## the reaction TaCp2(NH)* → TaCp(NH)* + (Cp)* on N-terminated ε-TaN(10-11)
rev-vdW-DF2 results
remark: the barrier may be far too high, as the path may not begin at the reactant's lowest pose; an earlier saddle may be higher
stretched Ta-C bond length in the TS geometry (bond breaking): 3.06 angstrom
rigid-slab imaginary frequency at the first-order saddle point, given as a positive number: 26 cm-1
Q_ads^TS (Bader, net): -0.89 e
ZPE difference between transition state and initial state: -0.06 eV